DFT results

Q: What does r2SCAN give for the rhombohedral CSi4 (11-20) surface (R-3m, no. 166) (7.0 Å thick)?
A: The vacuum work function is 4.6 eV.

Task: estimate the WC result for monoclinic CdS2Te3Zn4 (Cm, no. 8) (remark: doubtful: it includes the strain energy of another functional's geometry).
Answer: heat of formation -0.4 eV per atom